First-principles data

1. gaseous WO2(OEt)2⁻, doublet, anion of: diethoxodioxotungsten: ωB97X-D3(BJ) lowest Hirshfeld spin population on one ethoxo ligand 0.08, highest Hirshfeld spin population on one ethoxo ligand 0.09